| formula | symmetry | system | theory | remark | result |
|---|---|---|---|---|---|
| monoclinic HfZrTa2Si2 | #8 | - | r2SCAN | - | mean density of states in a window of roughly ±0.2 eV centred on E_F 0.507 states/eV per atom; direction-averaged Drude plasma frequency 3.962 eV; direction-averaged ρλ 14.59 10⁻¹⁶ Ω m² |
| rhombohedral LiLaTe2 | #166 | - | HSE06 | - | calculated minimum direct energy gap 2.635 eV |
| Fr2MoAuI6 | Fm-3m | - | B1WC | - | largest atomic spin magnetic moment 2.520 Bohr magnetons |
| rhombohedral Hg5S3SeTe | #160 | - | PBEsol | - | arithmetic mean of the Voigt and Reuss shear moduli 14.08 GPa; Young's modulus (Voigt–Reuss–Hill average) 38.79 GPa; C11 72.57 GPa; C12 45.89 GPa; C13 38.24 GPa; C33 85.36 GPa |
| hexagonal MoNb5N6 | #189 | - | PBEsol | - | bulk modulus 348 GPa |
| rhombohedral In3Al2P2Sb3 | #160 | uniaxial [1-100] strain of +1.5% | optB88-vdW | - | calculated bandgap energy 0.00 eV |
| In2GaAlP4 | Pm | - | HISS+SOC | - | calculated minimum direct energy gap 2.116 eV |
| tetragonal RbF2 | #139 | uniaxial [100] strain of +3% | LDA (VWN) | - | mean density of states in a window of roughly ±0.2 eV centred on E_F 1.348 states/eV per atom; Fermi velocity averaged over the Fermi surface 1.311 10⁵ m/s |
| tetragonal MgCd4O5 | #82 | uniaxial [001] strain of -0.75% | HSE06 | - | calculated bandgap energy 1.63 eV |
| cubic In4Pd4BiSb3 | #215 | - | MACE-MPA-0 (machine-learned potential) | without LO-TO splitting | highest-frequency Γ mode without LO–TO splitting 138 cm-1 |
| orthorhombic NiAu5Pd2 | #21 | - | PBEsol | - | polycrystalline longitudinal elastic wave velocity v_l 3.848 km s⁻¹; speed of sound (shear waves, polycrystal) 1.642 km s⁻¹; Debye temperature (elastic) 221.2 K |
| orthorhombic YWN3 | #63 | - | PBEsol | - | direction-averaged optical dielectric constant 8.454; directionally averaged long-wavelength refractive index 2.908 |
| trigonal Al4P2AsSb | #156 | - | PBEsol | - | bulk modulus 72 GPa |
| Sc2InN | R-3m | - | TM | - | ΔH_f -1.25 eV per atom |
| MgCdSeTe | R3m | at 1 GPa | r2SCAN | - | unit-cell edge length a 4.395 Å; unit-cell edge length c 21.58 Å; D_calc 4.737 g/cc; average nearest-neighbor distance 2.665 Å; minimum first-shell distance around Mg 2.620 Å; maximum distance from Mg to its first-shell neighbors 2.781 Å |
| tetragonal MgGa2Si2 | #139 | - | PBEsol | - | lowest q = 0 optical phonon frequency ν_opt (minus sign if imaginary) -38.72 cm-1 |